Calculations on half-Heusler lithium zinc phosphide (structure relaxed at the r²SCAN level) with QSGW yield a calculated band-gap energy of 2.40 eV. In experiments on it, the band gap is 2.04 eV (direct).
Calculations on yttrium orthoaluminate (YAlO₃) (space group Pnma) with r²SCAN+rVV10 yield a ΔEf of -3.71 eV per atom. Measurements on it find a formation enthalpy of -1813.4 kJ/mol (perovskite, 298 K).